{"compound": "cubic Zn4SeS3", "space_group": "P-43m, #215", "system": "Pt substituting for Zn, alloy with an ordered atomic arrangement", "method": "r2SCAN", "remark": "this charge state isn't settled", "distance from the Pt atom to its nearest neighbour, S (charge +1) [Å]": 2.37, "displacement of the Pt atom from the lattice site (charge +1) [Å]": 0.05}